DFT results

Within rev-vdW-DF2, SnSSe (P3m1) (constrained to the GeSSe lattice) is found to have a C33 of 76.83 GPa and a C44 of 15.06 GPa.
TiNiSi4 (R-3m) was studied in DFT-PBEsol, where its C33 equals 300.7 GPa and its C44 equals 107.4 GPa.
GeSi3 (P3m1) was studied in DFT-PBE, where its C33 equals 192.7 GPa, its C44 equals 46.91 GPa, its isotropic Poisson ratio (VRH) equals 0.209, its theoretical Vickers hardness (H_v, empirical model) equals 8.913 GPa, its v_L (polycrystal) equals 7.212 km/s and its isotropic aggregate V_S equals 4.376 km/s.
Within rev-vdW-DF2, 2H-WTe2 is found to have a C33 of 46.75 GPa, a C44 of 21.10 GPa and an isotropic Poisson ratio (VRH) of 0.177.